DFT results

DFT (r2SCAN) run on a-InGaZnO4 model prepared by cooling at 270 K/ps, O atom (bonded to 1 In and 2 Ga; 3.19 Å from the defect) at an O vacancy (charge 0; the missing O was bonded to 1 In, 1 Ga and 2 Zn; nearest metals In at 1.6 Å, Zn at 1.8 Å, Ga at 2.3 Å, Zn at 2.8 Å and Ga at 3.4 Å) (remark: not checked against measurements; a learned potential made the glass; with the core hole its sign may differ) finished: O 1s binding energy shift without final-state effects, relative to the O average in the defect-free film = -0.12 eV, ΔEB(O 1s, initial state) with respect to the same site in the defect-free cell = -0.13 eV